Computed values

- Hf3ZrC2 (R-3m), dilute B solute: r²SCAN heat of solution of boron on the carbon sublattice -1.38 eV, heat of solution of boron on the carbon sublattice at the solubility limit 0.21 eV, B_C defect relaxation volume ΔV_rel 3.6 Å3
- orthorhombic C2TiV2 (Immm, #71), dilute limit of B doping: r²SCAN heat of solution of boron on the carbon sublattice -0.17 eV, heat of solution of boron on the carbon sublattice at the solubility limit 1.42 eV, B_C defect relaxation volume ΔV_rel 1.9 Å3